Computed values

Task: estimate the r2SCAN result for AgSbP2Se6 (space group P2_1).
Answer: theoretical Eg 1.5 eV

Task: estimate the the Bethe-Salpeter equation (on r²SCAN's bands) result for Al2SrS4 (space group I422) (gap: HSE06).
Answer: BSE-calculated electron–hole binding energy of the lowest-lying spin-singlet exciton 0.405 eV, energy of the first bright exciton relative to the lowest singlet exciton 213 meV, total oscillator strength of the lowest bright exciton 0.64 per nm³, polarization-maximized oscillator strength of the lowest bright excitonic transition 1.0 per nm³ and exciton singlet–triplet splitting 114.9 meV

Q: What does r2SCAN give for Cu4BaRaAs4 (space group C2/m)?
A: The formation enthalpy is -0.6 eV/atom.

Q: What does r2SCAN give for antiperovskite Mn3InN (space group Pm-3m)?
A: The volume per atom is 14 A^3/atom.

Q: What does an optimally tuned hybrid with spin-orbit coupling give for CdAgTlSe2 (space group I-4m2)?
A: The theoretical Eg is 1.5 eV.

Task: estimate the r2SCAN result for ReTi2C3 (space group P6_3/mmc).
Answer: ρ 8.81 g/cc, E_compound − E_competing phases 97 meV/atom, cohesive energy 7.20 eV/atom and density of states at the Fermi level 0.35 per eV per atom

Task: estimate the PBEsol with the coupling to phonons result for BaMg (space group Pm-3m).
Answer: electronic specific heat coefficient γ 5.00 mJ/(mol K²)

Q: What does r2SCAN give for half-Heusler MgNiSb (space group F-43m)?
A: The magnetic moment is 0.0 Bohr magnetons per atom.